{"compound": "Al4AsP2Sb", "space_group": "No. 6", "method": "PET-OMat-S+D3(BJ) (machine-learned potential)", "mean atomic volume [Å³ per atom]": 22.9}
{"compound": "BAlPSb", "space_group": "P3m1", "system": "at 4 GPa", "method": "PET-OMAD-S (machine-learned potential)", "mean atomic volume [Å³ per atom]": 18.3}